Simulation summary

At the HISS level, H interstitial in amorphous In-Ga-Zn-O (In:Ga:Zn = 1:2:1) (171-atom model no. 6, E_F = E_CBM, chemical potential from ½H2) (remark: a learned potential made the glass; not checked against measurements) shows a formation energy of the energetically most favourable site, charge +1 of -0.40 eV and a formation energy E_f at the most favorable site for charge -1, with the -1 state restricted to the hydride of 0.41 eV. According to HSE06, H interstitial in amorphous In-Ga-Zn-O (In:Ga:Zn = 3:1:2) (168-atom model no. 7, E_F = E_CBM, chemical potential from ½H2) (remark: a learned potential made the glass; not checked against measurements; includes a lasting rearrangement of the glass) has a formation energy of a hydroxyl with two nearby trapped electrons at the most stable site in charge state -1 of -0.01 eV. According to HISS, interstitial H in amorphous InGaZnO4 of low density (5.53 g/cm³) (168-atom sample no. 3, Fermi level at the conduction band minimum, against ½H2) (remark: a learned potential made the glass; not checked against measurements; includes a lasting rearrangement of the glass) has a formation energy of a hydroxyl with two nearby trapped electrons at the most stable site in charge state -1 of -0.18 eV. At the HISS level, an O vacancy in amorphous In-Ga-Zn oxide (In:Ga:Zn = 1:3:2) (168-atom sample no. 4, Fermi level at the conduction band minimum, against ½O2) (remark: a learned potential made the glass; not checked against measurements; corrected for the glass's own relaxation) shows a formation energy of the energetically most favourable site, charge +2 of 3.33 eV and a formation energy of the energetically most favourable site, charge 0 of 2.48 eV. According to r²SCAN, an O vacancy in amorphous In-Zn oxide (In:Zn = 5:1) (174-atom sample no. 1, Fermi level at the conduction band minimum, against ½O2) (remark: a learned potential made the glass; not checked against measurements; the neutral vacancy may ionise in a larger cell) has a formation energy of the energetically most favourable site, charge 0 of 2.31 eV. At the HISS level, interstitial H in amorphous In-Ga oxide (In:Ga = 1:2) (180-atom sample no. 5, Fermi level at the conduction band minimum, against ½H2) (remark: a learned potential made the glass; not checked against measurements; includes a lasting rearrangement of the glass) shows a formation energy of a hydroxyl with two nearby trapped electrons at the most stable site in charge state -1 of -0.13 eV. According to HSE06, O vacancy in amorphous In–Ga–Zn–O with a cation ratio In:Ga:Zn of 3:2:1 (174-atom model no. 2, E_F = E_CBM, chemical potential from ½O2) (remark: a learned potential made the glass; not checked against measurements; corrected for the glass's own relaxation) has a formation energy of the energetically most favourable site, charge +2 of 1.58 eV. At the HSE06 level, H_i defect in amorphous Ga-Zn oxide, cation ratio Ga:Zn = 1:1 (162-atom model no. 7, E_F = E_CBM, chemical potential from ½H2) (remark: a learned potential made the glass; not checked against measurements) shows a formation energy of the energetically most favourable site, charge +1 of -0.38 eV, a formation energy E_f at the most favorable site for charge -1, with the -1 state restricted to the hydride of 0.06 eV and a formation energy of a hydroxyl with two nearby trapped electrons at the most stable site in charge state -1 of 0.43 eV. At the HSE06 (relaxed in HSE06) level, H interstitial in amorphous In-Ga-Zn-O (In:Ga:Zn = 5:1:6) (162-atom model no. 4, E_F = E_CBM, chemical potential from ½H2) (remark: a learned potential made the glass; not checked against measurements) shows a formation energy of the energetically most favourable site, charge +1 of -0.95 eV, a formation energy E_f at the most favorable site for charge -1, with the -1 state restricted to the hydride of 0.99 eV and a formation energy of a hydroxyl with two nearby trapped electrons at the most stable site in charge state -1 of 0.40 eV. According to HSE06, V_O defect in amorphous Ga-Zn oxide, Ga/Zn = 5/1 (174-atom model no. 4, E_F = E_CBM, chemical potential from ½O2) (remark: a learned potential made the glass; not checked against measurements) has a formation energy of the energetically most favourable site, charge +2 of 3.95 eV and a formation energy of the energetically most favourable site, charge 0 of 2.55 eV. According to HSE06, H_i defect in amorphous Ga-Zn oxide, cation ratio Ga:Zn = 1:2 (156-atom model no. 7, E_F = E_CBM, chemical potential from ½H2) (remark: a learned potential made the glass; not checked against measurements) has a formation energy of the energetically most favourable site, charge +1 of -0.93 eV and a formation energy E_f at the most favorable site for charge -1, with the -1 state restricted to the hydride of 0.07 eV. According to HSE06 (relaxed in HSE06), H_i defect in amorphous In-Ga oxide, cation ratio In:Ga = 1:1 (180-atom model no. 8, E_F = E_CBM, chemical potential from ½H2) (remark: a learned potential made the glass; not checked against measurements) has a formation energy of the energetically most favourable site, charge +1 of -1.05 eV, a formation energy E_f at the most favorable site for charge -1, with the -1 state restricted to the hydride of 1.07 eV and a formation energy of a hydroxyl with two nearby trapped electrons at the most stable site in charge state -1 of 0.84 eV. According to DD-PBE0, H_i defect in amorphous In-Ga oxide, cation ratio In:Ga = 2:1 (180-atom model no. 5, E_F = E_CBM, chemical potential from ½H2) (remark: a learned potential made the glass; not checked against measurements; includes a lasting rearrangement of the glass) has a formation energy of a hydroxyl with two nearby trapped electrons at the most stable site in charge state -1 of 0.24 eV. At the HISS level, O vacancy in amorphous In–Ga–Zn–O with a cation ratio In:Ga:Zn of 2:1:3 (162-atom model no. 3, E_F = E_CBM, chemical potential from ½O2) (remark: a learned potential made the glass; not checked against measurements) shows a formation energy of the energetically most favourable site, charge 0 of 3.18 eV. According to HISS, an O vacancy in amorphous In-Ga-Zn oxide (In:Ga:Zn = 2:1:2) (161-atom sample no. 7, Fermi level at the conduction band minimum, against ½O2) (remark: a learned potential made the glass; not checked against measurements; corrected for the glass's own relaxation) has a formation energy of the energetically most favourable site, charge +2 of 3.14 eV. At the HISS level, V_O defect in amorphous In-Ga oxide, In/Ga = 3/1 (180-atom model no. 5, E_F = E_CBM, chemical potential from ½O2) (remark: a learned potential made the glass; not checked against measurements) shows a formation energy of the energetically most favourable site, charge 0 of 2.67 eV. According to HISS, O vacancy in amorphous In–Ga–Zn–O with a cation ratio In:Ga:Zn of 4:2:3 (168-atom model no. 6, E_F = E_CBM, chemical potential from ½O2) (remark: a learned potential made the glass; not checked against measurements; corrected for the glass's own relaxation) has a formation energy of the energetically most favourable site, charge +2 of 2.94 eV. According to DD-PBE0, V_O defect in amorphous In-Zn oxide, In/Zn = 1/1 (162-atom model no. 6, E_F = E_CBM, chemical potential from ½O2) (remark: a learned potential made the glass; not checked against measurements) has a formation energy of the energetically most favourable site, charge +2 of 2.51 eV and a formation energy of the energetically most favourable site, charge 0 of 2.34 eV. At the HSE06 level, O vacancy in amorphous In–Ga–Zn–O with a cation ratio In:Ga:Zn of 10:1:1 (177-atom model no. 6, E_F = E_CBM, chemical potential from ½O2) (remark: a learned potential made the glass; not checked against measurements; corrected for the glass's own relaxation) shows a formation energy of the energetically most favourable site, charge +2 of 1.01 eV and a formation energy of the energetically most favourable site, charge 0 of 2.05 eV. According to r²SCAN, V_O defect in amorphous In-Zn oxide, In/Zn = 1/5 (average over samples, Fermi energy at the conduction band bottom, with respect to ½O2) (remark: a learned potential made the glass; not checked against measurements) has a formation energy of the energetically most favourable site, charge +2 of 1.62 eV and a formation energy of the energetically most favourable site, charge 0 of 2.73 eV. According to r²SCAN, H interstitial in amorphous In-Sn-Zn-O (In:Sn:Zn = 3:1:2) (145-atom model no. 4, E_F = E_CBM, chemical potential from ½H2) (remark: a learned potential made the glass; not checked against measurements; the trap may ionise in a larger cell) has a formation energy of a hydroxyl with two nearby trapped electrons at the most stable site in charge state -1 of 0.16 eV. According to DD-PBE0, H interstitial in amorphous In-Ga-Zn-O (In:Ga:Zn = 1:1:2) (162-atom model no. 6, E_F = E_CBM, chemical potential from ½H2) (remark: a learned potential made the glass; not checked against measurements; includes a lasting rearrangement of the glass) has a formation energy of a hydroxyl with two nearby trapped electrons at the most stable site in charge state -1 of -0.40 eV. At the HSE06 level, H interstitial in amorphous In-Ga-Zn-O (In:Ga:Zn = 1:3:6) (average over samples, Fermi energy at the conduction band bottom, with respect to ½H2) (remark: a learned potential made the glass; not checked against measurements) shows a formation energy of the energetically most favourable site, charge +1 of -0.76 eV and a formation energy E_f at the most favorable site for charge -1, with the -1 state restricted to the hydride of 0.25 eV. According to HSE06, interstitial H in amorphous In-Ga oxide (In:Ga = 1:5) (180-atom sample no. 4, Fermi level at the conduction band minimum, against ½H2) (remark: a learned potential made the glass; not checked against measurements) has a formation energy of the energetically most favourable site, charge +1 of -0.55 eV and a formation energy E_f at the most favorable site for charge -1, with the -1 state restricted to the hydride of -0.02 eV. According to DD-PBE0, O vacancy in amorphous In–Ga–Zn–O with a cation ratio In:Ga:Zn of 2:1:1 (171-atom model no. 2, E_F = E_CBM, chemical potential from ½O2) (remark: a learned potential made the glass; not checked against measurements) has a formation energy of the energetically most favourable site, charge 0 of 2.61 eV. According to r²SCAN, H_i defect in amorphous In-Zn oxide, cation ratio In:Zn = 2:1 (168-atom model no. 6, E_F = E_CBM, chemical potential from ½H2) (remark: a learned potential made the glass; not checked against measurements; the trap may ionise in a larger cell; includes a lasting rearrangement of the glass) has a formation energy of a hydroxyl with two nearby trapped electrons at the most stable site in charge state -1 of 0.67 eV. According to HSE06 (relaxed in HSE06), O vacancy in amorphous In–Ga–Zn–O with a cation ratio In:Ga:Zn of 3:1:1 (168-atom model no. 5, E_F = E_CBM, chemical potential from ½O2) (remark: a learned potential made the glass; not checked against measurements) has a formation energy of the energetically most favourable site, charge +2 of 2.20 eV and a formation energy of the energetically most favourable site, charge 0 of 2.39 eV. According to r²SCAN, H interstitial defect in amorphous Ga2O3 (180-atom model no. 6, E_F = E_CBM, chemical potential from ½H2) (remark: a learned potential made the glass; not checked against measurements; includes a lasting rearrangement of the glass) has a formation energy of a hydroxyl with two nearby trapped electrons at the most stable site in charge state -1 of 0.12 eV. According to HSE06, an O vacancy in amorphous In-Ga-Zn oxide (In:Ga:Zn = 4:1:1) (174-atom sample no. 5, Fermi level at the conduction band minimum, against ½O2) (remark: a learned potential made the glass; not checked against measurements) has a formation energy of the energetically most favourable site, charge 0 of 2.59 eV. At the HSE06 level, H_i defect in amorphous In-Zn oxide, cation ratio In:Zn = 1:2 (156-atom model no. 3, E_F = E_CBM, chemical potential from ½H2) (remark: a learned potential made the glass; not checked against measurements; includes a lasting rearrangement of the glass) shows a formation energy of a hydroxyl with two nearby trapped electrons at the most stable site in charge state -1 of -0.11 eV. At the HSE06 level, interstitial H in amorphous In-W oxide (In:W = 14:1) (156-atom sample no. 1, Fermi level at the conduction band minimum, against ½H2) (remark: a learned potential made the glass; not checked against measurements; includes a lasting rearrangement of the glass) shows a formation energy of a hydroxyl with two nearby trapped electrons at the most stable site in charge state -1 of 0.46 eV. According to HSE06 (relaxed in HSE06), O vacancy in amorphous In–Ga–Zn–O with a cation ratio In:Ga:Zn of 2:3:1 (174-atom model no. 8, E_F = E_CBM, chemical potential from ½O2) (remark: a learned potential made the glass; not checked against measurements) has a formation energy of the energetically most favourable site, charge 0 of 2.32 eV.